Calculated properties

gaseous Mo(tBu)Cl5, name: (tert-butyl)pentachloromolybdenum / r2SCAN-D4//ωB97X-D3(BJ) (remark: not checked against measurements; the neutral has a lower form) / vertical IP 8.83 eV / adiabatic ionization potential with rearrangement of the cation 6.40 eV / EA_vert 3.43 eV
gaseous CoOI, name: iodooxocobalt / CCSD(T)//ωB97X-D3(BJ) (remark: not checked against measurements; includes a large, rough spin-orbit shift) / vertical IP 9.70 eV
gaseous As(NH2), name: amidoarsenic / ωB97M-V//ωB97X-D3(BJ) (remark: not checked against measurements; a ground state's spin is unsure) / vertical IP 7.77 eV / IP_ad 7.44 eV / EA_vert 0.65 eV / adiabatic electron affinity 0.71 eV
gaseous Cu(N2), name: (dinitrogen)copper / B2GP-PLYP-D3(BJ)//ωB97X-D3(BJ) (remark: not checked against measurements) / vertical IP 7.71 eV / IP_ad 6.76 eV / EA_vert 1.03 eV / adiabatic electron affinity 1.08 eV / E(neutral) − E(anion) at the anion's equilibrium geometry 1.09 eV
gaseous ZnCpEt, name: (cyclopentadienyl)(ethyl)zinc / B2GP-PLYP-D3(BJ)//ωB97X-D3(BJ) (remark: not checked against measurements) / vertical IP 8.59 eV / adiabatic ionization potential with rearrangement of the cation 8.11 eV
gaseous SiS, name: silicon monosulfide / r2SCAN-D4//ωB97X-D3(BJ) (remark: this method's mean absolute error is over its lab check's limit) / vertical IP 10.32 eV
gaseous GaH2(NMe3), name: dihydrido(trimethylamine)gallium / B2GP-PLYP-D3(BJ)//ωB97X-D3(BJ) (remark: not checked against measurements) / vertical IP 6.27 eV / IP_ad 5.23 eV / adiabatic electron affinity 0.40 eV / E(neutral) − E(anion) at the anion's equilibrium geometry 0.94 eV
gaseous SeH(NHMe), name: hydrido(methylamido)selenium / r2SCAN-D4//ωB97X-D3(BJ) (remark: not checked against measurements) / vertical IP 8.91 eV / IP_ad 7.82 eV / adiabatic electron affinity EA_ad (anion fragments into a weakly bound complex) 0.55 eV / VDE (fragmented anion, loosely held together) 2.54 eV
gaseous AlH(OtBu), name: (tert-butoxo)hydridoaluminium / PBE0-D3(BJ)//ωB97X-D3(BJ) (remark: not checked against measurements) / vertical IP 7.49 eV / adiabatic ionization potential with rearrangement of the cation 6.63 eV / EA_vert 0.65 eV / adiabatic electron affinity 1.05 eV / E(neutral) − E(anion) at the anion's equilibrium geometry 1.40 eV
gaseous RhI, name: rhodium monoiodide / B2GP-PLYP-D3(BJ)//ωB97X-D3(BJ) (remark: not checked against measurements; includes a large, rough spin-orbit shift) / vertical IP 8.29 eV
gaseous GaMe(NHtBu), name: (tert-butylamido)(methyl)gallium / ωB97M-V//ωB97X-D3(BJ) (remark: not checked against measurements) / vertical IP 7.18 eV / IP_ad 5.81 eV / EA_vert 0.75 eV / adiabatic electron affinity 1.26 eV / E(neutral) − E(anion) at the anion's equilibrium geometry 1.59 eV
gaseous SiMe3(OEt), name: ethoxytrimethylsilane / B2GP-PLYP-D3(BJ)//ωB97X-D3(BJ) (remark: not checked against measurements) / vertical IP 9.85 eV / IP_ad 9.10 eV
gaseous AsOBr2, name: dibromooxoarsenic / r2SCAN-D4//ωB97X-D3(BJ) (remark: not checked against measurements) / vertical IP 10.05 eV / adiabatic ionization potential with rearrangement of the cation 9.23 eV / EA_vert 3.47 eV / adiabatic electron affinity 4.08 eV / E(neutral) − E(anion) at the anion's equilibrium geometry 4.33 eV
gaseous NBr3, name: nitrogen tribromide / ωB97M-V//ωB97X-D3(BJ) / vertical IP 9.68 eV
gaseous CuCl(PH3), name: chloro(phosphine)copper / ωB97M-V//ωB97X-D3(BJ) (remark: not checked against measurements) / vertical IP 9.36 eV / adiabatic electron affinity 0.07 eV / E(neutral) − E(anion) at the anion's equilibrium geometry 0.57 eV
gaseous TiO(OH)2, name: dihydroxooxotitanium / PBE0-D3(BJ)//ωB97X-D3(BJ) (remark: not checked against measurements) / vertical IP 11.36 eV / IP_ad 10.02 eV / EA_vert 0.94 eV / adiabatic electron affinity 1.20 eV / E(neutral) − E(anion) at the anion's equilibrium geometry 1.49 eV
gaseous TeOF3, name: trifluorooxotellurium / PBE0-D3(BJ)//ωB97X-D3(BJ) (remark: not checked against measurements) / vertical IP 12.38 eV / EA_vert 3.53 eV / E(neutral) − E(anion) at the anion's equilibrium geometry 5.27 eV
gaseous CuCl(C2H4), name: chloro(ethylene)copper / CCSD(T)//ωB97X-D3(BJ) (remark: not checked against measurements) / vertical IP 9.76 eV / IP_ad 9.96 eV / EA_vert 0.07 eV / adiabatic electron affinity 0.45 eV / E(neutral) − E(anion) at the anion's equilibrium geometry 1.24 eV
gaseous RuCl4, name: ruthenium tetrachloride / CCSD(T)//ωB97X-D3(BJ) (remark: not checked against measurements; a ground state's spin is unsure) / vertical IP 9.60 eV / IP_ad 9.61 eV / adiabatic electron affinity 4.25 eV
gaseous SiH2(SMe2), name: (dimethyl sulfide)dihydridosilicon / r2SCAN-D4//ωB97X-D3(BJ) (remark: not checked against measurements) / vertical IP 7.43 eV / IP_ad 6.80 eV / adiabatic electron affinity EA_ad (anion fragments into a weakly bound complex) 0.32 eV / VDE (fragmented anion, loosely held together) 1.67 eV
gaseous FeF2(CO), name: carbonyldifluoroiron / B2GP-PLYP-D3(BJ)//ωB97X-D3(BJ) (remark: not checked against measurements) / vertical IP 10.16 eV / IP_ad 9.92 eV / EA_vert 0.41 eV / adiabatic electron affinity 1.28 eV / E(neutral) − E(anion) at the anion's equilibrium geometry 2.21 eV
gaseous LuOF, name: fluorooxolutetium / PBE0-D3(BJ)//ωB97X-D3(BJ) (remark: not checked against measurements) / vertical IP 8.91 eV / IP_ad 8.39 eV / EA_vert 1.50 eV / adiabatic electron affinity 1.56 eV / E(neutral) − E(anion) at the anion's equilibrium geometry 1.64 eV
gaseous SiClBrI, name: bromochloroiodosilyl radical / ωB97M-V//ωB97X-D3(BJ) (remark: not checked against measurements) / vertical IP 8.48 eV / EA_vert 2.22 eV / adiabatic electron affinity 3.22 eV / E(neutral) − E(anion) at the anion's equilibrium geometry 3.80 eV
gaseous SiCl3(NHtBu), name: (tert-butylamino)trichlorosilane / PBE0-D3(BJ)//ωB97X-D3(BJ) (remark: not checked against measurements) / vertical IP 9.23 eV / IP_ad 8.69 eV / adiabatic electron affinity 0.32 eV / E(neutral) − E(anion) at the anion's equilibrium geometry 2.46 eV